[r2SCAN+rVV10] bare W(110), reaction [C2H6N]* + WF6 → F* + [C2H6N]WF5 at a full inhibitor layer of bis(dimethylamino)dimethylsilane (bound by SiMe2(NMe2)2 → SiC4H12N* + C2H6N*; 1.3 per nm²), 1.48 nm² cell (remark: not checked against measurements; a lower path may exist; an unconfirmed saddle; other bonds change too): E_TS − E(separated reactants) = -0.95 eV, E_a from the adsorbed state = 0.29 eV
[transition-state theory on optB88-vdW//r2SCAN+rVV10] clean (100)-oriented TiN surface, reaction [C5H7O2]* + Mo(C6H6)2 → [C5H7O2]Mo(C6H6)* + C6H6 at a full inhibitor layer of acetylacetone (enol) (bound by Hacac → C5H7O2* + ½ H2; 3.4 per nm²), less one molecule per cell,, 1.78 nm² slab cell, gas phase at 10 Pa (remark: not checked against measurements; a structure isn't fully relaxed; the top may be a constrained point on the way into the layer; with estimated vibrations): log10 of the reactive sticking coefficient at 250 °C = -9.8
[HSE06-D3(BJ)//r2SCAN+rVV10] amorphous HfO2 with 6.7 OH per nm², reaction O-H* + InCp → O-In* + CpH (InCp = (cyclopentadienyl)indium) at a full inhibitor layer of (dimethylamino)trimethylsilane (bound by SiMe3(NMe2) + H* → SiC3H9* + C2H7N; 2.5 per nm²), 1.19 nm² cell (remark: not checked against measurements; one patch of a glass that a learned potential made): E_TS − E(separated reactants) = 0.41 eV, E_a from the adsorbed state = 1.16 eV, change in transition-state energy on inhibition, inhibited minus uninhibited, most favourable site on each surface = 0.49 eV, E(adsorbed products) − E(separated reactants) = -0.55 eV, ΔE_r for non-interacting reactants going to non-interacting products = 0.02 eV
[transition-state theory on ωB97M-V//r2SCAN+rVV10] amorphous SiO2 with 4.1 OH per nm², bis(1-dimethylamino-2-propoxo)copper adsorbed, 1.45 nm² cell (remark: not checked against measurements; one patch of a glass that a learned potential made; the slab has a lower form): Arrhenius E_a for molecular desorption at 250 °C = 1.98 eV, log10 of the first-order rate constant for molecular desorption in s⁻¹ at 150 °C = -3.6, log10 of the first-order rate constant for molecular desorption in s⁻¹ at 250 °C = 1.0, log10 of the first-order rate constant for molecular desorption in s⁻¹ at 350 °C = 4.0, log10 of the first-order rate constant for molecular desorption in s⁻¹ at 450 °C = 6.2
[transition-state theory on r2SCAN+rVV10] clean Ru(0001), reaction HfCl4 → HfCl3* + Cl* at a full inhibitor layer of CF3C2H4SH (bound by CF3C2H4SH → C3H4SF3* + ½ H2; 5.7 per nm²), 1.57 nm² slab cell, gas phase at 10 Pa (remark: not checked against measurements; an inhibitor lifts off the surface, over an unknown barrier; from a constrained structure, not a true saddle; includes a rearrangement of the surface; the inhibitors move aside, over an unknown barrier; the top may be a constrained point on the way into the layer; with estimated vibrations): base-10 logarithm of the Arrhenius A factor for reaction from the adsorbed precursor state in s⁻¹ at 250 °C = 12.4, log10 k_fwd (k_fwd in s⁻¹, adsorbed reactant) at 250 °C = -17.0